[PET-OMAD-S (machine-learned potential)] ordered AlAs0.5Sb0.5 [P3m1], (0001) biaxial strain, ε∥ = +2%, ε⊥ = 0: lowest zone-center optical phonon frequency (negative if imaginary) = 61.86 cm^-1
[PET-OMat-S (machine-learned potential)] Si3N2P2 [P2_1/m]: lowest zone-center optical phonon frequency (negative if imaginary) = 99.41 cm^-1